First-principles data

gaseous TeMe(OSiMe3)⁻, doublet, anion of: methyl(trimethylsiloxo)tellurium; ωB97X-D3(BJ); Te-C distance (center to ligand): 2.130 Å; Te-O distance: 2.482 Å; C-Te-O angle: 78 degrees